tetragonal SrSc<sub>2</sub>In<sub>3</sub>(101) surface (P4/mmm), film 13.8 angstroms in thickness by LDA -> density of states N(E) averaged over approximately E<sub>F</sub> ± 0.2 eV 0.810 states/eV per atom
tetragonal CeCoSb<sub>2</sub> (P4/nmm) by r²SCAN (remark: doubtful) -> density of states N(E) averaged over approximately E<sub>F</sub> ± 0.2 eV 0.866 states/eV per atom, degree of spin polarisation around E<sub>F</sub> -49.31 %, maximum spin magnetic moment on a single atom 1.350 μ_B
aragonite CaCO<sub>3</sub>(001) surface, film 15.9 angstroms in thickness by r2SCAN+D3(BJ) -> IP 5.27 eV
CdZnGeO4 (Cmcm) by HSE06 -> cell parameter a 6.035 Å, cell parameter along the b axis 9.213 Å, c-axis lattice parameter 6.322 Å